HSE06 ΔSCF on r2SCAN geometries predicts that an O atom (neighbours Ga at 1.86 Å (which has 4 O), Zn at 2.00 Å (5 O), Zn at 2.09 Å (4 O), In at 2.11 Å (5 O); 3.54 Å from the defect) at interstitial H (charge -1; as H on metal; nearest metals Zn at 1.8 Å, In at 1.9 Å, Zn at 2.5 Å, In at 3.4 Å and Zn at 3.5 Å) in InGaZnO₄ (amorphous, quench rate = 3 K/ps) (remark: not checked against measurements; a learned potential made the glass; usually not the lowest form at this charge; includes a lasting rearrangement of the glass; without the cell's charged background, about 0.2 eV higher per unit of positive charge) has a ΔEB(O 1s) with respect to the pristine-film O average of 0.77 eV.